compound & space group & experimental value & method & remark & bulk modulus [GPa] \\
\hline
Ga$_3$BP$_4$ & P$\bar{4}$3m & - & SevenNet-0 (machine-learned potential) & - & 84 \\
WNb$_3$ & Fm$\bar{3}$m & - & PET-MAD-S 1.6 (machine-learned potential) & - & 140 \\
YHfC4 & Pmmm & - & PET-OMat-S (machine-learned potential) & - & 173 \\
Pb2MoWO8 & I-4 & - & DFT-PBEsol & - & 75 \\
Sn$_5$Sb & Cm & - & MACE-MPA-0 (machine-learned potential) & - & 47 \\
Rh$_4$NiY & Cmmm & - & SevenNet-l3i5 (machine-learned potential) & - & 181 \\
WMo$_3$O$_{12}$ & Im$\bar{3}$m & - & CHGNet 0.3.0 (machine-learned potential) & - & 192 \\
AlGa2B3P6 & Cm & - & DFT-PBE & - & 103 \\
SnGe$_2$SiO$_8$ & P$\bar{1}$ & - & DFT-PBEsol & - & 233 \\
Ga$_2$TeS$_2$ & P1 & - & DFT-PBE & - & 27 \\
GePb$_3$C$_3$Sn & Cm & - & PET-OMAD-S (machine-learned potential) & - & 79 \\
silicon & - & bulk modulus 99 GPa (diamond) & DFT-PBE & - & 89 \\
TiHfSi$_4$ & Amm2 & - & MACE-MPA-0 (machine-learned potential) & - & 150 \\
SnCa$_4$Sr$_2$GeO$_2$ & Cmmm & - & DFT-PBEsol & - & 57 \\
Al$_3$NbTi$_2$ & P$\bar{3}$m1 & - & DFT-PBEsol & - & 123 \\
RuIrO4 & P-421m & - & MACE-MPA-0 (machine-learned potential) & - & 247 \\
AuAgK$_4$P$_2$ & C2/m & - & PET-MAD-S 1.6+D3(BJ) (machine-learned potential) & - & 28 \\
GaInSc$_2$O$_6$ & R3 & - & MACE-MPA-0+D3(BJ) (machine-learned potential) & - & 169 \\
Fe$_3$AlCo$_4$ & Im$\bar{3}$m & - & DFT-PBE & - & 185 \\
SnCdPbTe$_3$ & P3m1 & - & DFT-PBEsol & - & 49 \\
Mo$_3$W$_2$Nb & Cmm2 & - & DFT-PBE & - & 258 \\
AlAuC$_2$N$_4$ & C2/m & - & DFT-PBE & - & 89 \\
Sn$_4$Se$_7$S & R3m & - & DFT-PBE & - & 31 \\
V$_2$NbTaO$_{10}$ & P1 & - & PET-OMAD-S (machine-learned potential) & - & 138 \\
IrPtSi2 & Pmn21 & - & DFT (LDA) & - & 230 \\
Al2GaF9 & P-3m1 & - & SevenNet-0 (machine-learned potential) & - & 114 \\
Ba2LaSbO6 & C2/m & - & PBE+D3(BJ) & - & 117 \\
Al$_2$GaN$_2$As & P2$_1$ & - & MACE-MPA-0 (machine-learned potential) & - & 124 \\
TaAsO$_5$ & C2/c & - & MACE-MPA-0 (machine-learned potential) & doubtful: it relaxed to a cell whose proportions differ from the given one's by over 8% & 62 \\
Cd$_3$F$_2$Br$_3$Cl & Fmm2 & - & SevenNet-0 (machine-learned potential) & - & 25 \\
AlInHgO$_4$ & R3m & - & MACE-MPA-0 (machine-learned potential) & - & 139 \\
Al$_4$PBi$_2$Sb & I$\bar{4}$2m & - & PET-MAD-S 1.6 (machine-learned potential) & - & 53 \\